fluorite-type AuGa2, (111) slab, 10.5 Å thick film | PBEsol+D3 | vacuum work function: 4.32 eV
WRuO4, (010) thin film, approximately 14 Å in thickness, {110}-oriented in the parent tetragonal frame, sulfur in place of the outermost oxygen | DFT (PBEsol) (remark: doubtful) | vacuum work function: 5.02 eV
KAgIn2Se2 [P-3m1], (11-20) surface, 6.1 Å film | DFT (PBE) (remark: doubtful) | vacuum work function: 4.30 eV
CaBi2 [Cmcm, no. 63], (001) slab, 6.8 Å thick film | DFT (PBEsol) | vacuum work function: 3.95 eV
Sb2S3, I_S defect (6-fold site) in a sheet, in-plane strain ε_xx = ε_yy = -0.5%, 8.33% I | HSEsol | vacuum work function: 4.82 eV
PdAg2ZnAl4 [Amm2], (010) surface, 4.5 Å film | DFT (PBE) | vacuum work function: 4.30 eV
SbTaSe4 [Cm, no. 8], two-dimensional crystal, layer number N = 1 | PBE+D3(BJ) | vacuum work function: 5.36 eV
HfWO4 [Pmmm], (010) surface, 3.4 Å film | WC | vacuum work function: 4.52 eV
RuIrNiCu [Pmm2, no. 25], (110) slab, 4.4 Å thick film | DFT (PBEsol) | vacuum work function: 5.12 eV
SrCu2Sb2 [P4/nmm, no. 129], (100) slab, 4.5 Å thick film | optB88-vdW | vacuum work function: 4.00 eV
MoSi2, (001) thin film, with a thickness of about 8 Å | DFT-LDA | vacuum work function: 4.59 eV
GeBi2Te4, As_Te defect (next to 3 Bi) in a sheet, 1 of 16 replaced | DFT (PBE) (remark: doubtful) | vacuum work function: 4.94 eV